Compound & System & Method & Ta-N bond length (avg.) [angstrom] & Shortest H···H contact between neighboring molecules [angstrom] & Intermolecular d$_{min}$(C···H) [angstrom] & Shortest C···C contact between neighboring molecules [angstrom] \\
\hline
solid Ta(C9H20N3)(NMe2)4 (C9H20N3 has SMILES CCN=C([N-]C(C)(C)C)N(C)C) & P21/c phase, molecular solid, 4 formula units in each primitive cell & rev-vdW-DF2 & 2.120 & 2.17 & 2.83 & 3.51 \\